Fe3Pt3Sb2As (space group P-6) | r2SCAN (remark: doubtful: it includes the strain energy of another functional's geometry) | mixing energy relative to FePtAs and FePtSb in the P-62m structure -5.227 meV atom⁻¹